Computed values

When the cyclo-C(CHCH)CHCHCHCH adsorption structure on Ru(0001) is calculated with optB88-vdW//rev-vdW-DF2 (remark: the same calculation in rev-vdW-DF2 missed its lab check), the E<sub>f</sub> (vs. CH<sub>4</sub>(g), H<sub>2</sub>(g)) is 5.40 eV.

We ran rev-vdW-DF2 on the CH<sub>2</sub>CCHC(CH<sub>2</sub>)O adsorbate on Mo(111) (remark: this method missed its lab check) and found that its formation energy referenced to gas-phase CH<sub>4</sub>, H<sub>2</sub>O and H<sub>2</sub> is 3.11 eV.

When a peroxide O-O bond arising from self-trapping of holes (net charge +2) in low-density InGaZnO<sub>4</sub> glass (ρ = 5.24 g·cm⁻³) (on atoms within a few Å of an O site at the VBM, initially bonded to Ga (1.81 Å), Zn (1.93 Å) and Zn (1.95 Å), E<sub>F</sub> at the CBM, relative to the pristine film) is calculated with r2SCAN (remark: a learned potential made the glass; not checked against measurements, and a related check on crystals missed; one site in one model; the holes would rather be in the valence band), the defect formation energy, q = +2 is 3.57 eV.

When the CH<sub>2</sub>CC adsorbate on Rh(211) is calculated with rev-vdW-DF2 (remark: this method missed its lab check), the E<sub>f</sub> (vs. CH<sub>4</sub>(g), H<sub>2</sub>(g)) is 2.50 eV.